Computed values

PBE0-D3(BJ)//ωB97X-D3(BJ) predicts that the dissociation of ZrF₄(CO) into ZrF₃(CO) and F in the gas phase (remark: not checked against measurements) has a D_0 of 6.12 eV. B2GP-PLYP-D3(BJ)//ωB97X-D3(BJ) gives the gas-phase dissociation MoCp(allyl)(CO)2 → Mo(allyl)(CO)2 + Cp (remark: not checked against measurements; a ground state's spin is unsure) a D_0 of 5.18 eV. ωB97M-V//ωB97X-D3(BJ) predicts that SnCl₃(O₂CH) → SnCl₃ + O₂CH (gas phase) (remark: not checked against measurements) has a D_0 of 3.65 eV. CCSD(T)//ωB97X-D3(BJ) predicts that Rh(C₂H₄)(CO) → Rh(C₂H₄) + CO (gas phase) (remark: not checked against measurements) has a D_0 of 1.70 eV. ωB97M-V//ωB97X-D3(BJ) gives the gas-phase dissociation AlMe2(SH) → AlMe(SH) + CH3 (remark: not checked against measurements) a D_0 of 3.61 eV. r2SCAN-D4//ωB97X-D3(BJ) predicts that the gas-phase dissociation CdI → Cd + I (remark: not checked against measurements) has a D_0 of 1.20 eV. CCSD(T)//ωB97X-D3(BJ) gives the gas-phase dissociation SeH(SMe) → Se(SMe) + H (remark: not checked against measurements) a D_0 of 2.78 eV. r2SCAN-D4//ωB97X-D3(BJ) gives the gas-phase dissociation IrCp(C2Me2)(CO) → IrCp(C2Me2) + CO (C2Me2: 2-butyne) (remark: not checked against measurements) a D_0 of 1.40 eV. ωB97M-V//ωB97X-D3(BJ) gives the dissociation of RuS₂ into RuS and S in the gas phase (remark: not checked against measurements; unsure, as CCSD(T) disagrees; a ground state's spin is unsure) a D_0 of 3.40 eV. r2SCAN-D4//ωB97X-D3(BJ) gives the gas-phase dissociation GaEt → Ga + C2H5 (remark: not checked against measurements) a D_0 of 2.21 eV. ωB97M-V//ωB97X-D3(BJ) gives the gas-phase dissociation SiEt3Cl → SiEt3 + Cl (remark: not checked against measurements) a D_0 of 5.19 eV. CCSD(T)//ωB97X-D3(BJ) gives the dissociation of CHF₂CF₂CH₂F into CHF₂CF₂CHF and H in the gas phase (parent molecule: 1,1,2,2,3-pentafluoropropane) (remark: not checked against measurements) a D_0 of 4.33 eV. PBE0-D3(BJ)//ωB97X-D3(BJ) predicts that the dissociation of IrF₃(NH₂) into IrF₂(NH₂) and F in the gas phase (remark: not checked against measurements) has a D_0 of 3.63 eV. B2GP-PLYP-D3(BJ)//ωB97X-D3(BJ) gives the gas-phase dissociation InMe2(NMe2) → InMe(NMe2) + CH3 (remark: not checked against measurements) a D_0 of 2.66 eV. PBE0-D3(BJ)//ωB97X-D3(BJ) predicts that the gas-phase dissociation SnMe(NMe2)2 → SnMe(NMe2) + NMe2 (remark: not checked against measurements) has a D_0 of 1.01 eV. PBE0-D3(BJ)//ωB97X-D3(BJ) predicts that Sb(CF₃)₂ → Sb(CF₃) + CF₃ (gas phase) (remark: not checked against measurements) has a D_0 of 2.08 eV.